{"compound": "VFe14Ir", "space_group": "Cmmm", "system": "neutral V-on-Fe antisite (site 2 of 6), 32-atom cell", "method": "DFT (PBEsol)", "remark": "doubtful", "density of states within about 0.4 eV of the Fermi level [states/eV per atom]": 0.808, "spin polarisation near the Fermi level [%]": 10.11, "net spin moment of the cell [μB]": 57.38, "largest spin moment on one atom [μB]": 2.445}
{"compound": "Sc3ZrGa12", "space_group": "P4/mmm", "system": "Nb substituting for Sc (site 2 of 2), 1 in 6", "method": "hybrid DFT (HSE06)", "density of states within about 0.4 eV of the Fermi level [states/eV per atom]": 0.327}
{"compound": "TiCoSi", "space_group": "P31m", "method": "DFT (LDA)", "density of states within about 0.4 eV of the Fermi level [states/eV per atom]": 0.719}
{"compound": "Nb4O5", "space_group": "P42/nmc", "method": "r2SCAN+SOC", "density of states within about 0.4 eV of the Fermi level [states/eV per atom]": 0.298}
{"compound": "Sc2Cu3Ga", "space_group": "R-3m", "system": "substitutional silicon impurity at the gallium site (Si_Ga), 1/4 substitution", "method": "r2SCAN+D3(BJ)-ATM", "density of states within about 0.4 eV of the Fermi level [states/eV per atom]": 0.658}
{"compound": "Y3Cu9Al2", "space_group": "C2/m", "system": "neutral copper vacancy (V_Cu) (6-fold site), 28-atom simulation cell", "method": "hybrid DFT (HSE06)", "density of states within about 0.4 eV of the Fermi level [states/eV per atom]": 0.423}
{"compound": "Pd3Se", "space_group": "P1", "system": "neutral palladium vacancy (V_Pd) (9-fold site), 32-atom simulation cell", "method": "DFT (PBEsol)", "density of states within about 0.4 eV of the Fermi level [states/eV per atom]": 0.504}
{"compound": "Ga5As2Sb3", "space_group": "Cm", "method": "DFT (PBEsol)", "remark": "doubtful: it relaxed to a cell whose proportions differ from the given one's by over 8%", "density of states within about 0.4 eV of the Fermi level [states/eV per atom]": 0.051}
{"compound": "Pd3PtCd2", "space_group": "P4/mmm", "method": "DFT (LDA)", "density of states within about 0.4 eV of the Fermi level [states/eV per atom]": 0.773}
{"compound": "PdTe5", "space_group": "P2/m", "system": "substitutional indium impurity at the palladium site (In_Pd), 1/4 substitution", "method": "r2SCAN+rVV10", "density of states within about 0.4 eV of the Fermi level [states/eV per atom]": 0.426}
{"compound": "CuBSe2", "space_group": "C2/m", "system": "substitutional bismuth impurity at the selenium site (Bi_Se) (4-fold site), 1/16 substitution", "method": "DFT (r2SCAN)", "density of states within about 0.4 eV of the Fermi level [states/eV per atom]": 0.277}
{"compound": "Zr4RhGa", "space_group": "I422", "system": "neutral rhodium vacancy (V_Rh), 24-atom simulation cell", "method": "DFT (PBEsol)", "density of states within about 0.4 eV of the Fermi level [states/eV per atom]": 1.052}
{"compound": "ZrNb5C5", "space_group": "P-1", "system": "Hf substituting for Nb (site 2 of 3), 1 in 15", "method": "BEEF-vdW", "density of states within about 0.4 eV of the Fermi level [states/eV per atom]": 0.384}
{"compound": "Pt4Pd7Ni", "space_group": "P-3m1", "method": "WC", "remark": "doubtful: the run may have ended in a false, metastable or unconverged electronic or spin state", "density of states within about 0.4 eV of the Fermi level [states/eV per atom]": 1.735, "largest spin moment on one atom [μB]": 0.000}
{"compound": "mitrofanovite Pt3Te4", "method": "HSE06+D3(BJ)", "density of states within about 0.4 eV of the Fermi level [states/eV per atom]": 0.268}
{"compound": "ZrTa2N4", "space_group": "Cmcm", "method": "DFT (r2SCAN)", "density of states within about 0.4 eV of the Fermi level [states/eV per atom]": 0.368}
{"compound": "MgSc5Pt4", "space_group": "P4/mmm", "method": "DFT (PBEsol)", "density of states within about 0.4 eV of the Fermi level [states/eV per atom]": 0.731}
{"compound": "ZrRu3C", "space_group": "Pm-3m", "method": "r2SCAN-L", "density of states within about 0.4 eV of the Fermi level [states/eV per atom]": 0.346}
{"compound": "PtPdV6Si3Ge", "space_group": "Pm", "method": "DFT (PBEsol)", "density of states within about 0.4 eV of the Fermi level [states/eV per atom]": 0.746, "energy of mixing from PtPdV6Si4 and PtPdV6Ge4 in the Pm structure [meV/atom]": 5.258}
{"compound": "Hf2Te3", "space_group": "R-3", "system": "Se substituting for Te, 1 in 18", "method": "DFT (r2SCAN)", "density of states within about 0.4 eV of the Fermi level [states/eV per atom]": 0.447}
{"compound": "BaHfP2", "space_group": "C2/m", "method": "DFT (LDA)", "density of states within about 0.4 eV of the Fermi level [states/eV per atom]": 0.225}
{"compound": "Zr2Pd9Zn", "space_group": "P4/mmm", "system": "substitutional titanium impurity at the zirconium site (Ti_Zr), 1/4 substitution", "method": "r2SCAN+SOC", "density of states within about 0.4 eV of the Fermi level [states/eV per atom]": 0.485}
{"compound": "Pt5Sn2", "space_group": "P4/mmm", "method": "hybrid DFT (HSE06)", "density of states within about 0.4 eV of the Fermi level [states/eV per atom]": 0.179, "shear modulus (Hill average) [GPa]": 69.34, "Young's modulus (Hill average) [GPa]": 186.0, "elastic constant C11 [GPa]": 260.4, "elastic constant C12 [GPa]": 153.9, "elastic constant C13 [GPa]": 169.4}
{"compound": "Hf5NbN6", "space_group": "P-6m2", "system": "neutral niobium vacancy (V_Nb), 48-atom simulation cell", "method": "DFT (PBEsol)", "density of states within about 0.4 eV of the Fermi level [states/eV per atom]": 0.260}